First-principles data

Calculations on In substituting for Al (site 7 of 8) in ScHf3Al12 (P4mm) (1 in 24) with DFT-PBE yield a density of states within about 0.4 eV of the Fermi level of 0.289 states/eV per atom.
With PBE+D3(BJ), we obtain for a 2D sheet of 1T-titanium diselenide (P-3m1) (2 layers) a mean distance to the nearest neighbour of 2.544 Å, a height between the outermost atoms of 9.074 Å and a mean spacing of the layers of 5.936 Å.
Calculations on GaS₃Sb₃SeTe₂ (Cm) with PBEsol+D3(BJ) yield a mean electron effective mass of 0.26 m_e.
With revPBE+D3(BJ), we obtain for the point defect Ge_As (next to 3 Al and 1 In) in ordered In₀.₇₅Al₀.₂₅P₀.₅As₀.₅ (R3m) (12.5% Ge) (remark: doubtful) a net spin moment of the cell of 0.301 μB and a largest spin moment on one atom of 0.054 μB.
Calculations on Fe₂HfO₄ (Fd-3m) with PW91 yield a density of states within about 0.4 eV of the Fermi level of 0.567 states/eV per atom, a spin polarisation near the Fermi level of -99.91 % and a largest spin moment on one atom of 3.494 μB.
Calculations on the (110) surface of Zr2CN (P4/mmm) (13.8 Å film) with PET-MAD-S 1.6 (machine-learned potential) yield a surface energy of 1.62 J/m2.
Calculations on the point defect Cd_Ag (14-fold site) in Ag₄Sb₂Sr (R-3m) (25% Cd) with DFT (r2SCAN) yield a lattice constant a of 4.710 Å, a lattice constant c of 26.26 Å, a mean distance from the doped site to its 14 nearest neighbours of 3.179 Å and a change in volume per atom of 1.868 %.
With DFT-PBEsol, we obtain for Au₃Ca₃PSb₂ (P-6) a formation energy of -0.81 eV/atom.
With rev-vdW-DF2, we obtain for a neutral Sb vacancy (next to 6 Se) in GeSb2Se2Te2 (R3m) (28-atom cell, from the pure elements) a formation energy of 1.11 eV.
With DFT-PBE, we obtain for the (100) surface of MnP-type NiSi (Pnma) (12.8 Å film) a work function of 4.77 eV. Experimentally, NiSi (Pnma) has a work function of 4.82 eV.
With LAK, we obtain for the point defect Ga_Al in CsCl-type AlIr (1 in 16) (remark: doubtful) a density of states within about 0.4 eV of the Fermi level of 0.223 states/eV per atom.
With DFT-PBE, we obtain for the (010) Mo₂NbW surface (Cmmm) (6.7 Å film) a density of states within about 0.2 eV of the Fermi level of 0.986 states/eV per atom.
Calculations on CMo₂NTi₂ (I-4m2) with DFT (r2SCAN) yield a density of states within about 0.4 eV of the Fermi level of 0.686 states/eV per atom.
With DFT (LDA), we obtain for the (110) surface of ScVGe4 (F222) (4.3 Å film) a density of states within about 0.2 eV of the Fermi level of 0.630 states/eV per atom.
Calculations on the point defect Cd_In (site 1 of 5) in AlIn₅Sb₆ (P1) (1 in 10) with DFT-PBE yield a lattice constant a of 4.620 Å, a lattice constant b of 8.016 Å, a lattice constant c of 12.31 Å, a mean distance from the doped site to its 4 nearest neighbours of 2.831 Å and a change in volume per atom of -0.578 %.
With DFT-PBEsol, we obtain for the neutral point defect V_Ti in Al₂CuTi (P4/mmm) (32-atom cell) a mean outward shift of the defect site's first shell of neighbours of -0.025 Å and a largest shift of a host atom of 0.041 Å.